First-principles data

According to r2SCAN meta-GGA, a Zn atom (neighbours O at 1.93, 1.97 and 2.00 Å; H at 1.67 Å; nearest metal Zn at 2.80 Å; 1.67 Å from the defect) at interstitial H (charge -1; as H on metal; nearest metals Zn at 1.7 Å, In at 1.9 Å, Zn at 2.8 Å, Zn at 2.9 Å and Zn at 3.2 Å) in amorphous In-Ga-Zn oxide (In:Ga:Zn = 1:3:6) (remark: not checked against measurements; a learned potential made the glass; usually not the lowest form at this charge; without the cell's charged background, about 0.2 eV higher per unit of positive charge; with the core hole its sign may differ) has a Zn 1s binding energy shift in the initial-state approximation, relative to the Zn mean in the pristine film of 0.44 eV and an initial-state chemical shift of the Zn 1s XPS binding energy from the same atom's defect-free value of -0.61 eV.
At the r²SCAN+rVV10 level, a shorted capacitor of wurtzite Al0.67Sc0.33N (0001) between Pt(111) electrodes (8 cation planes thick, ordered alloy with zigzag chains of the rarer cation, fcc Pt strained to fit the film, single domain, with 1 N added for each outermost cation at its top interface, polarized away from the top interface, at the interface that the polarization points toward) (remark: not checked against measurements; an interface reacted) shows a density of atomic contacts across the interface between film-side Al and electrode-side Pt of 10.9 per nm², a shortest contact distance between film Al and electrode Pt atoms of 2.53 Å, an avg. contact length, film Al to electrode Pt of 2.71 Å, a density of atomic contacts across the interface between film-side Sc and electrode-side Pt of 14.5 per nm², a shortest contact distance between film Sc and electrode Pt atoms of 2.70 Å and an avg. contact length, film Sc to electrode Pt of 3.14 Å.
At the HSE06 on r²SCAN geometries level, an H atom (neighbours In at 1.87 Å (which has 5 O), In at 1.90 Å (5 O); nearest O at 2.52 and 2.54 Å) at interstitial H (charge -1; as H on metal; nearest metals In at 1.9 Å, In at 1.9 Å, In at 2.8 Å, Zn at 3.0 Å and Zn at 3.2 Å) in amorphous InGaZnO_x (In/Ga/Zn molar ratio 5/1/6) (remark: such values missed their lab check, which had only other elements; a learned potential made the glass; usually not the lowest form at this charge) shows a ²H quadrupole coupling constant C_Q of 0.076 MHz and an asymmetry parameter of the nuclear quadrupole interaction of 0.01.
According to ωB97M-V//ωB97X-D3(BJ), F atom loss from gas-phase MgF(OH)⁻ to give Mg(OH)⁻ (remark: not checked against measurements) has an E_diss at 0 K of 5.27 eV.
According to rev-vdW-DF2//r²SCAN+rVV10, the reaction Hf(NEtMe)4 → Hf(NEtMe)3* + NEtMe* (Hf(NEtMe)4 = tetrakis(ethylmethylamido)hafnium) at a full inhibitor layer of butanal (bound by butanal → C4H7O* + ½ H2; 4.0 per nm²), less one molecule per cell, on bare tungsten(110) (surface cell area 1.48 nm²) (remark: not checked against measurements; from a constrained structure, not a true saddle) has an apparent activation energy relative to the separated reactants of 2.78 eV, a transition-state energy relative to the adsorbed state of 3.70 eV and a ΔE‡ shift of the TS level by the inhibitor (inhibited − uninhibited, best site on each) of 5.48 eV.
According to DFT-LDA, wurtzite Al0.67Sc0.33N with C on 2.08% of the anion sites and O on 2.08% of the anion sites (stress-free, one quasi-random Al32Sc16CN46O cell) (remark: the same calculation in r2SCAN+rVV10 missed its lab check) has an ε∞,⊥ of 5.39 and an εzz^∞ (z ∥ c) of 5.77.
According to r²SCAN on r²SCAN+rVV10 geometries, a C atom (in CH3O3S; bonded to 3 H and S) of reacted MeSO3H (split into CH3O3S (on Zr) and H (on O)) on ZrO2(-111) (monoclinic, hydroxylated, bridging OH at 4.5 nm⁻²) (at a coverage of 0.75/nm²) (remark: other products may be lower) has a Bader effective charge of carbon in the ground state of -0.17 e, a QTAIM charge of C in the presence of the core hole, including the hole's charge of -1.21 e and a change in adsorbate Bader electron population from the ground state to the core-hole state (overestimates electron transfer) of 0.12.
According to HSE06-D3(BJ)//r²SCAN+rVV10 with a ωB97M-V cluster correction, the etch step (*Ge)(*GeH)2GeH + HCl(g) → (*Ge)(*GeH)2GeCl + H2(g) (HCl replacing H) on Ge(110), with one H on each top Ge atom (1.36 nm² cell) (remark: r2SCAN+rVV10 missed its lab check on barriers) has a ΔE‡ relative to the adsorbed reactants of 1.52 eV and an ETS (relative to separated reactants) of 1.38 eV.
According to r2SCAN meta-GGA, scandium-doped HfO2 in the polar Pca2_1 phase, Sc on 12.5% of cation sites with compensating V_O on 3.12% of O sites (ε_biax = -2%, (111) film, one Hf28Sc4O62 SQS, monodomain, axes: 1 long, 3 along P (P = 0 in fluorite)) (remark: not checked against measurements) has a piezoelectric stress constant e33 of -0.86 C m⁻², a piezoelectric stress constant e31 of -0.55 C m⁻², a piezoelectric stress constant e32 of -1.22 C m⁻², a piezoelectric stress constant e15 of 0.10 C m⁻² and a piezoelectric stress constant e24 of 0.62 C m⁻².
According to PBEsol ΔSCF on r²SCAN+rVV10 geometries, a C atom (in a molecule with no bond to the surface; bonded to O and Mo; one of 6 alike) of intact adsorbed Mo(CO)6 on amorphous SiO2 with 4.1 OH per nm² (coverage 0.69 per nm²) (remark: not checked against measurements; one small patch, and a learned potential made the glass; the surface is metastable, as it has a lower form) has a core-level C 1s binding-energy shift (relative to C bonded to O and Mo in gaseous hexacarbonylmolybdenum) of -0.66 eV.
According to r²SCAN with HSE06 band edges, Ti_Zr in ZrSiO4 [I41/amd, #141] (remark: such peaks were too low in GaN; this method missed its lab check on levels) has a free-to-bound emission peak (radiative hole capture, initial q = -1) of 3.39 eV.
According to r²SCAN-D4/SMD//B3LYP-D4 with no outer waters, the aqueous conversion of [Cu(C2H6O7P2)(H2O)]⁻ (distorted T-shaped, singlet, ligand bound by 2 phosphoryl O, protonated at alcohol O and phosphoryl O ×2) to [Cu(C2H6O7P2)(H2O)2]⁻ (T-shaped, singlet, ligand bound by 1 phosphoryl O, protonated at alcohol O and phosphoryl O ×2) (balanced by liquid water; ligand, in any protonation state: 1-hydroxyethane-1,1-diphosphonate) (remark: not checked against measurements) has a standard Gibbs free energy change at 25 °C of 9.9 kJ mol⁻¹.